First-principles data

[HISS] SiO2/Si(001) (model 2), Si dangling bond (backed by three Si, a centre of the Pb family) near the interface, 1.1 Å into the Si from interface 1, total charge +1, reaction: Si-H → bare Si + H in a nearby bond (remark: one path at one site in one model; the same calculation in HSE06 missed its lab check): transition-state total energy relative to the neutral passivated site plus a hole at the Si valence-band top = 2.36 eV, ΔEFS vs. neutral passivated site and a hole at the Si valence band maximum = 1.51 eV